compound	space group	case	theory	remark	result
Al2 As2 In1 P1	I4̄m2	P = 1 GPa	PBE	-	electron band mass 0.12 m_e
Al2 As1 Ga2 P3	Fmm2	uniaxially strained by +2% along [010], zero transverse strain	PBE	-	electron band mass 0.18 m_e
BaLaCr₂O₆ (barium lanthanum chromium oxide)	Pmn2₁	-	r2SCAN	-	net magnetization 0.00 μB/atom
SnS (tin monosulfide)	-	2D sheet, -0.75% equibiaxial in-plane strain	PET-OMat-S (machine-learned potential)	-	E_strained − E_unstrained 0.721 meV per atom; average in-plane stress σ_2D (+ tensile, − compressive) -0.360 N/m
C1 Cr3 N3 Ta1	P3m1	[0001] axis strained uniaxially by +0.8%	PBEsol	-	cell parameter a 2.756 Å; lattice constant c 10.64 Å; crystal density 9.275 g/cc; mean nearest-neighbor separation 2.041 Å; smallest first-neighbour distance of nitrogen 2.016 Å; longest N bond length in the first coordination shell 2.194 Å
Cd3 Se1 Te2	P3̄m1	-	PBEsol	doubtful	electronic DOS in a window of about ±0.2 eV centered on the Fermi energy 0.352 states/eV per atom
Al1 As2 Ga2 Sb1	P3m1	-	r2SCAN	doubtful: the gap is so narrow that the bands may be inverted	orientationally averaged effective hole mass (harmonic average) 0.126 m_e
NaLaMn₂F₈ (sodium lanthanum manganese fluoride)	I422	-	PBE+U	-	net magnetization 0.00 μB/atom